Crystal & Symmetry & Case & Theory & Remark & Result \\
\hline
amorphous In-Ga-Zn oxide (In:Ga:Zn = 2:3:1) & - & O atom (bonded to 1 In and 2 Ga; 3.77 Å from the defect) at interstitial H (charge -1; as a hydroxyl; nearest metals Zn at 2.4 Å, Ga at 2.6 Å, In at 2.7 Å, In at 2.8 Å and Ga at 3.0 Å) & LAK on r2SCAN geometries & such values missed their lab check; a learned potential made the glass; it may ionize in a larger cell; metals trap two of the electrons, and in HSE06 such forms are almost never as stable as charge +1 & quadrupole coupling C_Q of ¹⁷O 5.02 MHz \\
the reaction NiN* → Ni* + N* on Al-terminated NiAl(100) & - & - & rev-vdW-DF2 & this method missed its lab check & activation barrier from the adsorbed reactant 0.16 eV \\
pristine RuAl(110) & - & ordered monolayer of the carboxylic acid C12H24O2 (R-COOH → RCOO* + ½ H2, R = undecyl), 2-molecule cell, 3.19 molecules/nm² & BEEF-vdW on rev-vdW-DF2 geometries & not checked against measurements; r2SCAN+rVV10's magnetism here may be an artefact & reaction energy per molecule (from the uncoated surface and the gas, negative if favourable) -1.69 eV; work function of the uncoated surface 4.91 eV \\
zinc-blende GaAs & F-43m & Be on Ga's site next to interstitial H, in its lowest form at each charge & r2SCAN & - & relaxation volume (charge 0) -1.0 Å³; slope of the formation energy with tensile biaxial strain in the (001) plane (charge 0) 5 meV/%; slope of the formation energy with tensile strain under uniaxial stress along [110] (charge 0, minimum over orientations) -10 meV/%; slope of the formation energy with tensile strain under uniaxial stress along [110] (charge 0, maximum over orientations) 15 meV/% \\
α-cristobalite SiO2(101) slab terminated by 4.9 single Si–OH groups per nm² of surface & - & etch step (*O)3SiF + Cl2(g) → (*O)2SiClF + *OCl (Cl2 breaking the Si-O back bond), lateral cell size: 1.63 nm² & HSE06-D3(BJ)//r2SCAN+rVV10 & - & computed gap of the thin slab with its surface states (before the step) 7.76 eV; highest occupied level of the slab (before the step, relative to vacuum) -9.13 eV; lowest unoccupied level of the slab (before the step, relative to vacuum) -1.37 eV; computed gap of the thin slab with its surface states (at the transition state) 1.91 eV; computed gap of the thin slab with its surface states (with the products adsorbed) 5.44 eV \\
theta-Al2O3 & - & diffusion of interstitial Zr, path: the lowest for long-range travel along one line, charge +2 & r2SCAN & a rival form or path lies close; a doubtful electronic state; not checked against measurements & migration barrier at a hydrostatic volume change of -1.5% 1.707 eV; migration barrier at a hydrostatic volume change of +1.5% 1.780 eV; migration barrier at -2% biaxial strain in the (001) plane 1.276 eV; migration barrier at +2% biaxial strain in the (001) plane 2.077 eV; migration barrier at -1% strain under uniaxial stress along [100] 1.711 eV; migration barrier at +1% strain under uniaxial stress along [100] 1.767 eV \\
perovskite cell of 8 BaTiO3 units with 2 of its barium atoms replaced by lead & - & Cm (No. 8), one SQS, σ_ij = 0 & r2SCAN+rVV10 & not checked against measurements & effective coordination number of Ba 11.8; largest displacement of Ba from its ideal site 0.12 Å; mean bond length of Ti 1.948 Å; shortest bond of Ti 1.826 Å; effective coordination number of Ti 5.2; largest displacement of Ti from its ideal site 0.21 Å \\
ordered Hf0.5Zr0.5O2 & Pc & Sc_{Hf}-Ti_{Hf}, polar o-phase, (001) planes stacked Hf/Zr/Hf/Zr, q = 0, spin state S = 1/2, local symmetry ~C1 & HSE06 & a lower, rearranged state exists & net spin on all the Hf atoms 0.00 electrons; net spin on all the O atoms 1.06 electrons; net spin on all the Sc atoms -0.01 electrons; net spin on all the Ti atoms -0.03 electrons; net spin on all the Zr atoms -0.01 electrons \\
gaseous MnCp(CO)2(PF3) & - & name: dicarbonyl(cyclopentadienyl)(trifluorophosphine)manganese & G0W0@ωB97X-D3(BJ)//ωB97X-D3(BJ) & not checked against measurements & binding energy of occupied level 19 (counted from the highest, with levels of like energy grouped) 18.9 eV; binding energy of occupied level 20 (counted from the highest, with levels of like energy grouped) 18.9 eV; binding energy of occupied level 21 (counted from the highest, with levels of like energy grouped) 19.0 eV; binding energy of occupied level 22 (counted from the highest, with levels of like energy grouped) 22.3 eV; binding energy of occupied level 23 (counted from the highest, with levels of like energy grouped) 23.2 eV; binding energy of occupied level 24 (counted from the highest, with levels of like energy grouped) 27.7 eV \\
amorphous ternary oxide containing gallium and zinc in a mole ratio of 2 to 1 & - & O atom (bonded to 2 Ga and 1 Zn; 2.82 Å from the defect) at an O vacancy holding one H (charge +1; as H on metal; the missing O was bonded to 2 Ga and 2 Zn; nearest metals Zn at 1.9 Å, Ga at 1.9 Å, Zn at 2.4 Å, Ga at 2.4 Å and Zn at 3.4 Å) & r2SCAN & not checked against measurements; a learned potential made the glass; without the cell's charged background, about 0.2 eV higher per unit of positive charge; with the core hole its sign may differ & initial-state O 1s binding-energy shift (relative to its element's mean in the defect-free film) 0.00 eV; initial-state O 1s binding-energy shift (relative to the same atom without the defect) 0.01 eV \\
reaction 3/2 [RhCl(CO)2]2(g) + 8 SiH2I2(g) → Rh3Si4(s) + 4 SiI4(g) + 6 CO(g) + 13/2 H2(g) + 3 HCl(g) & - & - & ωB97M-V with measured sublimation enthalpies and rev-vdW-DF2's formation energy of the solid & this method missed its lab check & reaction enthalpy at 298 K -3.53 eV \\
the reaction chd* → cyclo[CH2CHCHCHCHCH]* + H* on Ru(0001) precovered with 11.8 F per nm² & - & 1.02 nm² cell, chd: 1,3-cyclohexadiene & harmonic transition-state theory on rev-vdW-DF2 & this method missed its lab check on clean surfaces' barriers; includes a transfer of charge that depends on the cell, and is probably overstated; the barrier may be too low, as DFT didn't follow the whole path; may be too fast, as any rise to the separated fragments isn't counted & log10 of the forward rate constant in s⁻¹ (200 °C) 5.9; log10 of the forward rate constant in s⁻¹ (300 °C) 6.9; log10 of the forward rate constant in s⁻¹ (400 °C) 7.7 \\
Mo/o-Hf0.5Zr0.5O2/Mo stack in short circuit ((001)-oriented Pca2_1 film, (110)-oriented metal) & - & 8 cation planes thick, ordered alloy, bcc Mo strained to fit the film, abrupt single-domain model, polarization counted from cubic fluorite, with Al in place of the metal of the electrode's first plane at its top interface, at the top electrode & RPBE on r2SCAN+rVV10 geometries & the same calculation in r2SCAN+rVV10 missed its lab check; an electrode reconstructed; includes any change in the interface's bonding & change in the electron barrier on polarization switching (pointing away from the electrode minus toward it) 0.65 eV \\
an SnS-type monolayer of SiTe & - & lowest form kept from a search in a 3×1 cell, on the polar form's lattice, space group P1 & r2SCAN+rVV10 & not checked against measurements; only roughly relaxed, and may have returned to the polar or another known form & magnitude of the electrostatic potential step across it 0.18 V; thickness between its outer atomic planes 4.56 Å \\
a 4-atom Mg cluster on 4H-SiC(0001), with one H on each top Si atom & - & unreacted with the surface & r2SCAN+rVV10 & this method missed its lab check; a larger cell may hold a lower, longer shape; the flat form may be barely stable, or a saddle & energy of the heaped or upright form less the flat-lying form -0.54 eV \\
beta-Si3N4 & P63/m & Ga on Si's site, neutral, 1 unpaired electron, 1e20 defects/cm³, averaged over directions & r2SCAN + T-matrix and Boltzmann transport & this method missed its lab check; leaves out scattering by the defect's spin or reorientation; may not be converged in the phonon mesh; this method makes the pure crystal's conductivity far too high; sensitive to a small gap between the defect's levels & lattice thermal conductivity at 300 K (with only the defect's mass change) 127 W/(m K); lattice thermal conductivity at 300 K (with only the defect's force-constant change) 117 W/(m K) \\
Si vacancy near the interface of nitrided SiO2 on Si(110) & - & 2.7 Å into the Si from interface 1, at a site bonded to 4 Si & r2SCAN & one site in one model; one charge is only metastable; a nearby site is lower; a lower state of another sort isn't counted; the defect moves or rebonds away from this site; includes a wider rearrangement of the stack; its rebonding leaves an atom further out short of a bond; the same calculation in HSE06 missed its lab check & transition level above valence band of Si (0/-2) 0.90 eV \\
wurtzite AlN & - & As_{i} defect, charge state q = 0, spin S = 1/2 & r2SCAN & - & distance from As to N (the nearest N) 1.80 Å; stretching force constant between As and N (the nearest N) 25.4 eV/Å²; distance from As to Al (the nearest Al) 2.23 Å; stretching force constant between As and Al (the nearest Al) 15.8 eV/Å²; distance from As to Al (the 2nd nearest Al) 2.25 Å; stretching force constant between As and Al (the 2nd nearest Al) 13.5 eV/Å² \\
[Ge(C2O4)2(OH)2]2− in water & - & octahedral, singlet, ligand bound by 4 carboxyl O; ligand, in any protonation state: oxalate & B3LYP-D4/C-PCM with 12 explicit outer waters & - & mean bond length from Ge to the ligand's carboxyl O 1.957 Å; mean bond length from Ge to hydroxide 1.828 Å; number of hydrogen bonds donated to the outer waters 2; number of hydrogen bonds accepted from the outer waters 10 \\
amorphous ternary oxide containing gallium and zinc in a mole ratio of 1 to 2 & - & Ga atom (bonded to 4 O; 3.64 Å from the defect) at interstitial H (charge -1; as H on metal; nearest metals Ga at 1.6 Å, Zn at 2.9 Å, Zn at 3.1 Å, Ga at 3.2 Å and Zn at 3.4 Å) & HSE06 on r2SCAN geometries & such values missed their lab check; a learned potential made the glass; usually not the lowest form at this charge; the sign means little, as η is near 1 & quadrupole coupling C_Q of ⁷¹Ga 16.2 MHz \\
adsorbed Al monomer on compressively strained Ag(111) (3%, biaxial) & - & - & PBEsol & the same calculation in r2SCAN+rVV10 missed its lab check on metal adatoms & adsorption energy from the free atom (negative if bound) -2.779 eV \\
isolated O adatom on Au(100) & - & - & r2SCAN+rVV10 & - & distance to the nearest Au atom (at its lowest site) 2.09 Å; height above the clean surface's outermost atom (at its lowest site) 0.99 Å; Bader charge (at its lowest site) -0.83 e; magnitude of its Hirshfeld spin moment (at its lowest site) 0.00 μB \\
gas-phase dissociation GaMe(Me-amd) → Ga(Me-amd) + CH3 & - & Me-amd: N,N'-dimethylacetamidinato & CCSD(T)//ωB97X-D3(BJ) & not checked against measurements & bond dissociation energy at 0 K 1.29 eV \\
ferroelectric LiNbO3 & R3c & Au_{i} defect & HSE06 & a lower state may be missing; spin-orbit coupling matters here, and is left out; less sure for a partly filled d or f shell; the host's gap is unsure; the guest may have taken a host atom's site; this method missed its lab check & transition level above valence band (+3/+1) 2.39 eV; transition level below conduction band (+3/+1) 2.74 eV \\
gas-phase reaction SiF2(CH3)(N(CH3)2) + HF → SiF3N(CH3)2 + CH4 & - & - & transition-state theory with Eckart tunneling on PBE0-D3(BJ)//ωB97X-D3(BJ) & the same calculation in ωB97M-V missed its lab check on rates & log10 of the rate constant in cm³ molecule⁻¹ s⁻¹ (100 °C, high-pressure limit) -31.5; log10 of the rate constant in cm³ molecule⁻¹ s⁻¹ (200 °C, high-pressure limit) -27.8; log10 of the rate constant in cm³ molecule⁻¹ s⁻¹ (300 °C, high-pressure limit) -25.4; log10 of the rate constant in cm³ molecule⁻¹ s⁻¹ (400 °C, high-pressure limit) -23.7 \\
monoclinic HfO2 & - & La_{Hf}-Cu_{i}, charge -2, atom: Cu with 3 O at 1.94 to 2.44 Å and 4 Hf at 2.56 to 2.80 Å, part of the defect & r2SCAN ΔSCF & such values missed their lab check, which had only other elements & core-level Cu 2p binding-energy shift (relative to Cu on Hf's site at charge -3) 2.33 eV; initial-state part of the Cu 2p shift (relative to Cu on Hf's site at charge -3) 3.05 eV; final-state (screening) part of the Cu 2p shift (relative to Cu on Hf's site at charge -3) -0.72 eV \\
amorphous In-Ga-Zn oxide (In:Ga:Zn = 1:4:1) & - & O atom (bonded to 3 Ga; 3.75 Å from the defect) at an O vacancy (charge +2; the missing O was bonded to 3 Ga; nearest metals Ga at 2.4 Å, Ga at 2.7 Å, Ga at 2.9 Å, Ga at 3.3 Å and Ga at 3.5 Å) & HSE06 on r2SCAN geometries & such values missed their lab check; a learned potential made the glass & quadrupole coupling C_Q of ¹⁷O 6.28 MHz \\
hydrogen-terminated germanium (100)-(2×1) with one hydrogen atom at each end of every dimer & - & band of the rock of CH3 bonded to Si (the 3rd highest in wavenumber of 3 such; one mode per cell) at the reacting site after the step Ge-H* + SiMe3(NMe2) → Ge-SiMe3* + HNMe2, slab model with a cell area of 1.3 nm² & r2SCAN+rVV10 & not checked against measurements; the product may have lower forms & infrared intensity (per cell, field normal to the surface) 0.0 km/mol \\
amorphous ternary oxide containing gallium and zinc in a mole ratio of 5 to 1 & - & hydroxyl's H at interstitial H (charge +1) & HSE06 on r2SCAN geometries & such values missed their lab check, which had only other elements; a learned potential made the glass; some sites include a lasting rearrangement of the glass & size of the quadrupole coupling C_Q of ²H (mean over the 4 sites where its O is bonded to 1 Ga and 1 Zn) 0.229 MHz \\
bare Mo(110) & - & C atom (in CH3Zn; bonded to 3 H and Zn) of reacted ZnMe2 (split into CH3Zn (on Mo) and CH3 (on Mo)), coverage 0.89 per nm² & r2SCAN on r2SCAN+rVV10 geometries & other products may be lower & Bader charge of C (ground state) -0.40 e \\
the third transition state in the aqueous cleavage of the Si-N bond of Si(NHSiH3)2(NH2)-NHSiH3 (a cluster model of silicon nitride) by acid hydrolysis with H3O⁺ & - & 3 further explicit waters, etchant at 1 mol/L, associative path; at this point: 2 H transfers & ωB97M-V/SMD//B3LYP-D4 & - & Si-N Wiberg bond order (bond to the leaving group) 0.76; intrinsic atomic orbital charge on the central Si 1.71 e; intrinsic atomic orbital charge on the leaving N -1.17 e \\
amorphous ternary oxide containing indium and zinc in a mole ratio of 1 to 2 & - & O atom (bonded to 2 In and 2 Zn; to 1 In and 2 Zn without the defect; 2.81 Å from the defect) at an O vacancy (charge +2; the missing O was bonded to 1 In and 3 Zn; nearest metals Zn at 2.3 Å, In at 2.4 Å, Zn at 2.8 Å, Zn at 2.9 Å and Zn at 3.0 Å) & r2SCAN & such values missed their lab check; a learned potential made the glass & quadrupole coupling C_Q of ¹⁷O -1.70 MHz; field-gradient asymmetry η 0.55 \\